Simulation summary

[r²SCAN] Sc4BS3 (Cmmm): bare Drude plasma energy = 3.71 eV, smallest principal Drude plasma energy ħω_p = 3.57 eV, energy of the lowest-lying plasmon = 18.92 eV, absorptance averaged over the solar spectrum in the opaque limit = 60 %, visible light transmission (VLT) through a 10 nm film = 48 %, width of the photon-energy range with hyperbolic dispersion = 0.00 eV
[r²SCAN] Fe₃RhPt₄ (No. 51): Rh magnetic moment = 0.67 μ_B
[r²SCAN] NiTa3S6 (P6322): magnetization M = 0.00 μB per atom
[r²SCAN] V₂Fe₅SiB₂ (No. 127): occupation n_2p per B atom = 2.7, occupied B 2p band center relative to the Fermi level = -4.60 eV